First-principles data

Q: What does r2SCAN+rVV10 give for TaS2 (tantalum disulfide) in R-3m, #166?
A: The imaginary part of the dielectric constant due to interband transitions at 0.5 eV is 0.02, the imaginary part of the dielectric constant due to interband transitions at 0.75 eV is 0.21, the imaginary part of the dielectric constant due to interband transitions at 1 eV is 3.0, the imaginary part of the dielectric constant due to interband transitions at 1.25 eV is 9.0, the imaginary part of the dielectric constant due to interband transitions at 1.5 eV is 8.5 and the imaginary part of the dielectric constant due to interband transitions at 2 eV is 7.0.

Task: estimate the r2SCAN+rVV10 result for intermetallic Ba2RhPdBi4 in Amm2, #38.
Answer: imaginary part of the dielectric constant due to interband transitions at 3 eV 8.9 and imaginary part of the dielectric constant due to interband transitions at 5 eV 7.7

Task: estimate the r²SCAN result for intermetallic Ca2PdAl3 in R-3m, #166.
Answer: imaginary part of the dielectric constant due to interband transitions at 0.5 eV 58, imaginary part of the dielectric constant due to interband transitions at 0.75 eV 39, imaginary part of the dielectric constant due to interband transitions at 1 eV 38, imaginary part of the dielectric constant due to interband transitions at 1.25 eV 29, imaginary part of the dielectric constant due to interband transitions at 1.5 eV 21 and imaginary part of the dielectric constant due to interband transitions at 2 eV 14

Task: estimate the r²SCAN result for CrFe12Ge3 (chromium iron germanide) in Pm-3m, #221.
Answer: imaginary part of the dielectric constant due to interband transitions at 0.5 eV 73, imaginary part of the dielectric constant due to interband transitions at 0.75 eV 37, imaginary part of the dielectric constant due to interband transitions at 1 eV 27, imaginary part of the dielectric constant due to interband transitions at 1.25 eV 25, imaginary part of the dielectric constant due to interband transitions at 1.5 eV 29 and imaginary part of the dielectric constant due to interband transitions at 2 eV 30

Q: What does r²SCAN give for ScPSe in Pnma, #62?
A: The imaginary part of the dielectric constant due to interband transitions at 0.5 eV is 4.1, the imaginary part of the dielectric constant due to interband transitions at 0.75 eV is 5.4, the imaginary part of the dielectric constant due to interband transitions at 1 eV is 5.2, the imaginary part of the dielectric constant due to interband transitions at 1.25 eV is 9.5, the imaginary part of the dielectric constant due to interband transitions at 1.5 eV is 9.4 and the imaginary part of the dielectric constant due to interband transitions at 2 eV is 11.

Q: What does r²SCAN give for Fe4Zn in I4/m?
A: The imaginary part of the dielectric constant due to interband transitions at 0.5 eV is 33, the imaginary part of the dielectric constant due to interband transitions at 0.75 eV is 24, the imaginary part of the dielectric constant due to interband transitions at 1 eV is 23, the imaginary part of the dielectric constant due to interband transitions at 1.25 eV is 20, the imaginary part of the dielectric constant due to interband transitions at 1.5 eV is 18 and the imaginary part of the dielectric constant due to interband transitions at 2 eV is 15.

Task: estimate the r²SCAN result for W2MnB2 in Immm.
Answer: imaginary part of the dielectric constant due to interband transitions at 0.5 eV 51, imaginary part of the dielectric constant due to interband transitions at 0.75 eV 43, imaginary part of the dielectric constant due to interband transitions at 1 eV 34, imaginary part of the dielectric constant due to interband transitions at 1.25 eV 29, imaginary part of the dielectric constant due to interband transitions at 1.5 eV 27 and imaginary part of the dielectric constant due to interband transitions at 2 eV 26

Q: What does r²SCAN give for Y2RhGe (yttrium rhodium germanide) in P21/m, #11?
A: The imaginary part of the dielectric constant due to interband transitions at 3 eV is 12 and the imaginary part of the dielectric constant due to interband transitions at 5 eV is 8.3.

Q: What does r²SCAN give for Rh2SbTe in P-6m2?
A: The imaginary part of the dielectric constant due to interband transitions at 0.5 eV is 81, the imaginary part of the dielectric constant due to interband transitions at 0.75 eV is 25, the imaginary part of the dielectric constant due to interband transitions at 1 eV is 27, the imaginary part of the dielectric constant due to interband transitions at 1.25 eV is 28, the imaginary part of the dielectric constant due to interband transitions at 1.5 eV is 21 and the imaginary part of the dielectric constant due to interband transitions at 2 eV is 12.

Task: estimate the r²SCAN result for CrMnRuGe (chromium manganese ruthenium germanide) in F-43m, #216.
Answer: imaginary part of the dielectric constant due to interband transitions at 3 eV 20 and imaginary part of the dielectric constant due to interband transitions at 5 eV 11

Q: What does r²SCAN give for CaRhSi4 (calcium rhodium silicide) in C2/m, #12?
A: The imaginary part of the dielectric constant due to interband transitions at 3 eV is 15 and the imaginary part of the dielectric constant due to interband transitions at 5 eV is 10.

Q: What does r²SCAN give for La2Pt4AuGe3 (lanthanum platinum gold germanide) in P-4m2, #115?
A: The imaginary part of the dielectric constant due to interband transitions at 0.5 eV is 61, the imaginary part of the dielectric constant due to interband transitions at 0.75 eV is 45, the imaginary part of the dielectric constant due to interband transitions at 1 eV is 33, the imaginary part of the dielectric constant due to interband transitions at 1.25 eV is 22, the imaginary part of the dielectric constant due to interband transitions at 1.5 eV is 18 and the imaginary part of the dielectric constant due to interband transitions at 2 eV is 11.

Q: What does r²SCAN give for HfPdAl in P-62m?
A: The imaginary part of the dielectric constant due to interband transitions at 3 eV is 13 and the imaginary part of the dielectric constant due to interband transitions at 5 eV is 11.

Task: estimate the r²SCAN result for intermetallic BaAg4Au8 in I4/mmm, #139.
Answer: imaginary part of the dielectric constant due to interband transitions at 3 eV 6.5 and imaginary part of the dielectric constant due to interband transitions at 5 eV 5.2

Q: What does r²SCAN give for intermetallic Pt5InGa in P4/mmm, #123?
A: The imaginary part of the dielectric constant due to interband transitions at 3 eV is 12 and the imaginary part of the dielectric constant due to interband transitions at 5 eV is 6.7.

Task: estimate the r²SCAN result for intermetallic Ag3Sn4 in C2/m, #12.
Answer: imaginary part of the dielectric constant due to interband transitions at 3 eV 8.6 and imaginary part of the dielectric constant due to interband transitions at 5 eV 4.0

Task: estimate the r2SCAN+rVV10 result for Bi2Nb3Se6 (bismuth niobium selenide) in P63/mcm, #193.
Answer: imaginary part of the dielectric constant due to interband transitions at 0.5 eV 7.3, imaginary part of the dielectric constant due to interband transitions at 0.75 eV 5.7, imaginary part of the dielectric constant due to interband transitions at 1 eV 10, imaginary part of the dielectric constant due to interband transitions at 1.25 eV 9.0, imaginary part of the dielectric constant due to interband transitions at 1.5 eV 12 and imaginary part of the dielectric constant due to interband transitions at 2 eV 11

Task: estimate the r²SCAN result for intermetallic Mg2Pd3Al5 in Cmc21, #36.
Answer: imaginary part of the dielectric constant due to interband transitions at 3 eV 11 and imaginary part of the dielectric constant due to interband transitions at 5 eV 5.4

Q: What does r²SCAN give for HfPd5P in P4/mmm?
A: The imaginary part of the dielectric constant due to interband transitions at 0.5 eV is 23, the imaginary part of the dielectric constant due to interband transitions at 0.75 eV is 25, the imaginary part of the dielectric constant due to interband transitions at 1 eV is 21, the imaginary part of the dielectric constant due to interband transitions at 1.25 eV is 25, the imaginary part of the dielectric constant due to interband transitions at 1.5 eV is 29 and the imaginary part of the dielectric constant due to interband transitions at 2 eV is 27.

Q: What does r²SCAN give for La2Pd4Ge3P in P-4m2?
A: The imaginary part of the dielectric constant due to interband transitions at 0.5 eV is 66, the imaginary part of the dielectric constant due to interband transitions at 0.75 eV is 39, the imaginary part of the dielectric constant due to interband transitions at 1 eV is 27, the imaginary part of the dielectric constant due to interband transitions at 1.25 eV is 19, the imaginary part of the dielectric constant due to interband transitions at 1.5 eV is 17 and the imaginary part of the dielectric constant due to interband transitions at 2 eV is 14.

Task: estimate the r²SCAN result for ZnSc6P2S3 in C2/m, #12.
Answer: imaginary part of the dielectric constant due to interband transitions at 0.5 eV 52, imaginary part of the dielectric constant due to interband transitions at 0.75 eV 32, imaginary part of the dielectric constant due to interband transitions at 1 eV 27, imaginary part of the dielectric constant due to interband transitions at 1.25 eV 20, imaginary part of the dielectric constant due to interband transitions at 1.5 eV 14 and imaginary part of the dielectric constant due to interband transitions at 2 eV 8.3

Q: What does r2SCAN+rVV10 give for BiInS2 (bismuth indium sulfide) in R-3m, #166?
A: The imaginary part of the dielectric constant due to interband transitions at 0.5 eV is 0.00, the imaginary part of the dielectric constant due to interband transitions at 0.75 eV is 0.00, the imaginary part of the dielectric constant due to interband transitions at 1 eV is 0.00, the imaginary part of the dielectric constant due to interband transitions at 1.25 eV is 0.10, the imaginary part of the dielectric constant due to interband transitions at 1.5 eV is 0.51 and the imaginary part of the dielectric constant due to interband transitions at 2 eV is 4.4.

Q: What does r²SCAN give for Zr2Cu2Al in Cmmm?
A: The imaginary part of the dielectric constant due to interband transitions at 0.5 eV is 91, the imaginary part of the dielectric constant due to interband transitions at 0.75 eV is 47, the imaginary part of the dielectric constant due to interband transitions at 1 eV is 36, the imaginary part of the dielectric constant due to interband transitions at 1.25 eV is 27, the imaginary part of the dielectric constant due to interband transitions at 1.5 eV is 25 and the imaginary part of the dielectric constant due to interband transitions at 2 eV is 17.

Task: estimate the r²SCAN result for intermetallic NbRu2Zn in Fm-3m, #225.
Answer: imaginary part of the dielectric constant due to interband transitions at 0.5 eV 88, imaginary part of the dielectric constant due to interband transitions at 0.75 eV 15, imaginary part of the dielectric constant due to interband transitions at 1 eV 5.9, imaginary part of the dielectric constant due to interband transitions at 1.25 eV 9.0, imaginary part of the dielectric constant due to interband transitions at 1.5 eV 17 and imaginary part of the dielectric constant due to interband transitions at 2 eV 26

Task: estimate the r²SCAN result for intermetallic Y2Fe3Ir in P63/mmc, #194.
Answer: imaginary part of the dielectric constant due to interband transitions at 0.5 eV 60, imaginary part of the dielectric constant due to interband transitions at 0.75 eV 64, imaginary part of the dielectric constant due to interband transitions at 1 eV 45, imaginary part of the dielectric constant due to interband transitions at 1.25 eV 37, imaginary part of the dielectric constant due to interband transitions at 1.5 eV 29 and imaginary part of the dielectric constant due to interband transitions at 2 eV 18

Task: estimate the r²SCAN result for VTiCP in P-6m2, #187.
Answer: imaginary part of the dielectric constant due to interband transitions at 0.5 eV 60, imaginary part of the dielectric constant due to interband transitions at 0.75 eV 50, imaginary part of the dielectric constant due to interband transitions at 1 eV 41, imaginary part of the dielectric constant due to interband transitions at 1.25 eV 35, imaginary part of the dielectric constant due to interband transitions at 1.5 eV 29 and imaginary part of the dielectric constant due to interband transitions at 2 eV 22

Q: What does r²SCAN give for Cu2SeF in C2/m, #12?
A: The imaginary part of the dielectric constant due to interband transitions at 3 eV is 1.7 and the imaginary part of the dielectric constant due to interband transitions at 5 eV is 4.4.

Q: What does r²SCAN give for Zr3NbN3 (zirconium niobium nitride) in Cmcm, #63?
A: The imaginary part of the dielectric constant due to interband transitions at 3 eV is 12 and the imaginary part of the dielectric constant due to interband transitions at 5 eV is 5.7.

Q: What does r²SCAN give for intermetallic Ca2Pt3Ga5 in Ibam, #72?
A: The imaginary part of the dielectric constant due to interband transitions at 3 eV is 11 and the imaginary part of the dielectric constant due to interband transitions at 5 eV is 8.5.

Task: estimate the r²SCAN result for Ta6C5 in C2/m.
Answer: imaginary part of the dielectric constant due to interband transitions at 0.5 eV 67, imaginary part of the dielectric constant due to interband transitions at 0.75 eV 47, imaginary part of the dielectric constant due to interband transitions at 1 eV 35, imaginary part of the dielectric constant due to interband transitions at 1.25 eV 36, imaginary part of the dielectric constant due to interband transitions at 1.5 eV 37 and imaginary part of the dielectric constant due to interband transitions at 2 eV 28

Task: estimate the r²SCAN result for intermetallic Zn2In2Ga3 in C2/m, #12.
Answer: imaginary part of the dielectric constant due to interband transitions at 0.5 eV 165, imaginary part of the dielectric constant due to interband transitions at 0.75 eV 123, imaginary part of the dielectric constant due to interband transitions at 1 eV 85, imaginary part of the dielectric constant due to interband transitions at 1.25 eV 59, imaginary part of the dielectric constant due to interband transitions at 1.5 eV 43 and imaginary part of the dielectric constant due to interband transitions at 2 eV 23

Task: estimate the r²SCAN result for intermetallic Ba2RhPdIn4 in Amm2, #38.
Answer: imaginary part of the dielectric constant due to interband transitions at 0.5 eV 52, imaginary part of the dielectric constant due to interband transitions at 0.75 eV 39, imaginary part of the dielectric constant due to interband transitions at 1 eV 32, imaginary part of the dielectric constant due to interband transitions at 1.25 eV 24, imaginary part of the dielectric constant due to interband transitions at 1.5 eV 16 and imaginary part of the dielectric constant due to interband transitions at 2 eV 14